Computed values

SrLa3Ni in #221 by r²SCAN -> interband ε2 (3 eV) 8.6, interband ε2 (5 eV) 3.0
CaY2Au4Al in #166 by r²SCAN -> interband ε2 (3 eV) 7.5, interband ε2 (5 eV) 5.4
LaAu2InGa in #129 by r²SCAN -> interband ε2 (0.5 eV) 64, interband ε2 (0.75 eV) 43, interband ε2 (1 eV) 33, interband ε2 (1.25 eV) 23, interband ε2 (1.5 eV) 21, interband ε2 (2 eV) 18
Ni4BP in #123 by r²SCAN -> interband ε2 (3 eV) 11, interband ε2 (5 eV) 7.3
Hf2Pd in #139 by r²SCAN -> interband ε2 (0.5 eV) 29, interband ε2 (0.75 eV) 31, interband ε2 (1 eV) 25, interband ε2 (1.25 eV) 26, interband ε2 (1.5 eV) 23, interband ε2 (2 eV) 28
BaAg2Zn5 in #71 by r²SCAN -> interband ε2 (0.5 eV) 98, interband ε2 (0.75 eV) 63, interband ε2 (1 eV) 46, interband ε2 (1.25 eV) 35, interband ε2 (1.5 eV) 29, interband ε2 (2 eV) 16
HfZr2 in Pnma by r²SCAN -> interband ε2 (0.5 eV) 29, interband ε2 (0.75 eV) 52, interband ε2 (1 eV) 42, interband ε2 (1.25 eV) 33, interband ε2 (1.5 eV) 36, interband ε2 (2 eV) 28
Ir5ZnAl4 in #123 by r²SCAN -> interband ε2 (3 eV) 12, interband ε2 (5 eV) 7.6
skutterudite CaFe4P12 by r²SCAN -> interband ε2 (0.5 eV) 28, interband ε2 (0.75 eV) 14, interband ε2 (1 eV) 5.7, interband ε2 (1.25 eV) 3.2, interband ε2 (1.5 eV) 5.6, interband ε2 (2 eV) 4.8
MgCu2P2 in P-3m1 by r²SCAN -> interband ε2 (3 eV) 3.5, interband ε2 (5 eV) 12
LaYPd4Sn2 in #187 by r²SCAN -> interband ε2 (3 eV) 10, interband ε2 (5 eV) 8.3
Sr2CuAg3Sn4 in P-4m2 by r²SCAN -> interband ε2 (3 eV) 12, interband ε2 (5 eV) 4.7
Ca2RhZn in #11 by r²SCAN -> interband ε2 (3 eV) 8.7, interband ε2 (5 eV) 2.6
Ir3PdGe4 in #6 by r²SCAN -> interband ε2 (0.5 eV) 26, interband ε2 (0.75 eV) 14, interband ε2 (1 eV) 10, interband ε2 (1.25 eV) 13, interband ε2 (1.5 eV) 16, interband ε2 (2 eV) 15
Y2Sc2CSb2 in #139 by r²SCAN -> interband ε2 (3 eV) 12, interband ε2 (5 eV) 11
YCu4Al in Cmmm by r²SCAN -> interband ε2 (3 eV) 7.2, interband ε2 (5 eV) 7.8
Zr2AlN in #166 by r²SCAN -> interband ε2 (3 eV) 15, interband ε2 (5 eV) 6.6
LaTi2Ni2 in #139 by r²SCAN -> interband ε2 (0.5 eV) 58, interband ε2 (0.75 eV) 49, interband ε2 (1 eV) 35, interband ε2 (1.25 eV) 31, interband ε2 (1.5 eV) 23, interband ε2 (2 eV) 20
NiPdGa in #8 by r²SCAN -> interband ε2 (3 eV) 10, interband ε2 (5 eV) 7.5
CaCu4Ag in #216 by r²SCAN -> interband ε2 (3 eV) 8.1, interband ε2 (5 eV) 4.3
NbRhPt4 in Cmmm by r²SCAN -> interband ε2 (3 eV) 24, interband ε2 (5 eV) 7.6
YCu2ZnGa in Imm2 by r²SCAN -> interband ε2 (0.5 eV) 60, interband ε2 (0.75 eV) 40, interband ε2 (1 eV) 31, interband ε2 (1.25 eV) 24, interband ε2 (1.5 eV) 15, interband ε2 (2 eV) 6.9
TmSb in #221 by r2SCAN+rVV10 -> interband ε2 (0.5 eV) 93, interband ε2 (0.75 eV) 44, interband ε2 (1 eV) 18, interband ε2 (1.25 eV) 9.1, interband ε2 (1.5 eV) 6.4, interband ε2 (2 eV) 5.2
NbRh5Pt6 in #71 by r²SCAN -> interband ε2 (0.5 eV) 216, interband ε2 (0.75 eV) 120, interband ε2 (1 eV) 74, interband ε2 (1.25 eV) 56, interband ε2 (1.5 eV) 44, interband ε2 (2 eV) 32
YFe2C2 in #70 by r²SCAN -> interband ε2 (0.5 eV) 38, interband ε2 (0.75 eV) 19, interband ε2 (1 eV) 20, interband ε2 (1.25 eV) 27, interband ε2 (1.5 eV) 28, interband ε2 (2 eV) 21
BaAu2GaGe in #129 by r²SCAN -> interband ε2 (0.5 eV) 58, interband ε2 (0.75 eV) 42, interband ε2 (1 eV) 40, interband ε2 (1.25 eV) 35, interband ε2 (1.5 eV) 27, interband ε2 (2 eV) 17
BaRhGa2 in #59 by r²SCAN -> interband ε2 (0.5 eV) 49, interband ε2 (0.75 eV) 59, interband ε2 (1 eV) 29, interband ε2 (1.25 eV) 18, interband ε2 (1.5 eV) 12, interband ε2 (2 eV) 11
LaIrAl11 in C2/m by r²SCAN -> interband ε2 (3 eV) 16, interband ε2 (5 eV) 6.3
ZrTaCu in #129 by r²SCAN -> interband ε2 (0.5 eV) 63, interband ε2 (0.75 eV) 31, interband ε2 (1 eV) 24, interband ε2 (1.25 eV) 22, interband ε2 (1.5 eV) 20, interband ε2 (2 eV) 22
Fe3Rh4Si in #139 by r²SCAN -> interband ε2 (3 eV) 21, interband ε2 (5 eV) 6.9
MnRh5Al4 in #123 by r²SCAN -> interband ε2 (0.5 eV) 31, interband ε2 (0.75 eV) 30, interband ε2 (1 eV) 30, interband ε2 (1.25 eV) 26, interband ε2 (1.5 eV) 23, interband ε2 (2 eV) 20
SrPtSnGe2 in I4mm by r²SCAN -> interband ε2 (3 eV) 15, interband ε2 (5 eV) 7.5